Simulation summary

DFT (r2SCAN) run on interstitial oxygen near the interface between amorphous La2O3 and the underlying amorphous SiO2, on the a-La2O3 side, 1.8 Å from interface 1, bonds to La: 4 at charge +2, 4 at charge -2 (remark: one site in one model; a metastable level in HSE06; includes a wider rearrangement of the stack; the defect moves or rebonds away from this site; not converged with the cell's size; the same calculation in HSE06 missed its lab check) finished: (0/-1) charge transition level above the a-La2O3 VBM = 1.39 eV, (-1/-2) charge transition level above the a-La2O3 VBM = 0.56 eV
hybrid DFT (HSE06) run on O vacancy near the amorphous La2O3/amorphous HfO2 interface, layer: amorphous HfO2, distance from interface 2: 1.2 Å, bonded atoms: 3 Hf + 1 La (remark: one site in one model; a metastable level; the glass itself may hold the carrier; this method missed its lab check) finished: (+1/0) charge transition level above the a-La2O3 VBM = 3.86 eV, conduction band minimum of amorphous La2O3 minus the (+1/0) charge transition level = 0.86 eV, (+1/0) charge transition level above the a-HfO2 VBM = 4.61 eV, conduction band minimum of amorphous HfO2 minus the (+1/0) charge transition level = 0.95 eV